| compound | symmetry | case | method | remark | result |
|---|---|---|---|---|---|
| HfTi5Nb2N8 | I4/mmm | Mo substituting for Ti (site 1 of 2), 1 in 10 | vdW-DF-cx | doubtful: it includes the strain energy of another functional's geometry | substitutional energy 2.99 eV |
| Co2Cu2Al3 | #8 | neutral Al_{Co} defect (13-fold site), 35-site supercell, all Δμ = 0 relative to the elemental phases | r²SCAN | - | defect formation energy 0.79 eV |